We ran DFT-PBE on the (100) facet of ε-dititanium nitride in P4₂/mnm, #136 (9.9 Å film) and found that its specific surface energy is 2.8 J m⁻². When the (112̄0) facet of CaClF in P6₃/mmc, #194 (5.9 Å film) is calculated with DFT-PBE, the specific surface energy is 0.5 J m⁻². When the (110) surface of TiAu4 in I4/m (4.6 Å film) is calculated with EAM (force field), the specific surface energy is 1.1 J m⁻². We ran PET-OMAD-S (machine-learned potential) on the (010) surface of TiPdSi2 in P21/m (3.5 Å film) and found that its specific surface energy is 1.5 J m⁻². When the (112̄0) facet of Cd₂S₃Zn in P3m1, #156 (8.1 Å film) is calculated with PBE+D3(BJ) (remark: doubtful: it includes the strain energy of another functional's geometry), the specific surface energy is 0.5 J m⁻². When the (0001) facet of C40 niobium disilicide (10.9 Å film) is calculated with DFT-PBE (remark: doubtful: it includes the strain energy of another functional's geometry), the specific surface energy is 2.3 J m⁻². When the (010) surface of Fe3Co in Cmmm (6.0 Å film) is calculated with EAM (force field), the specific surface energy is 1.6 J m⁻². When the (0001) facet of C40 tungsten disilicide (8.9 Å film) is calculated with DFT-PBE, the specific surface energy is 1.9 J m⁻². We ran DFT (LDA) on the (112̄0) facet of omega-phase titanium (4.6 Å film) (remark: doubtful: it includes the strain energy of another functional's geometry) and found that its specific surface energy is 2.2 J m⁻². Experimentally, Ti (phase not stated) has a mean surface energy of 1.69 J/m² (solid-vapor, at the melting point). We ran DFT-PBE on the (101̄0) facet of CHf₂N₂Zr in P3̄m1, #164 (11.2 Å film) (remark: doubtful: it includes the strain energy of another functional's geometry) and found that its specific surface energy is 2.8 J m⁻². When the (110) facet of tungsten diphosphide in C2/m, #12 (11.6 Å film) is calculated with DFT (LDA) (remark: doubtful: it includes the strain energy of another functional's geometry), the specific surface energy is 1.8 J m⁻². When the (100) facet of GeO₄Sn in Cmmm, #65 (9.7 Å film) is calculated with rigid-ion Morse (force field), the specific surface energy is 2.2 J m⁻². We ran DFT (LDA) on the (101̄0) facet of C₃HfTa₂ in P3̄m1, #164 (11.0 Å film) (remark: doubtful: it includes the strain energy of another functional's geometry) and found that its specific surface energy is 4.2 J m⁻². When the (010) facet of HfPtSi₂ in Pmc2₁, #26 (20.4 Å film) is calculated with DFT-PBEsol, the specific surface energy is 2.7 J m⁻². We ran PET-OMat-S (machine-learned potential) on the (0001) surface of La3Sc in P63/mmc (11.3 Å film) and found that its specific surface energy is 0.6 J m⁻². We ran DFT-PBEsol on the (001) facet of GeSiTa in C2, #5 (13.3 Å film) and found that its specific surface energy is 2.3 J m⁻².